First-principles data

We ran r2SCAN+U on Fe5(PO4)2(P2O7)2 (space group P21) and found that its ΔE_hull is 19 meV/atom and its ρ is 3.19 g/cm³.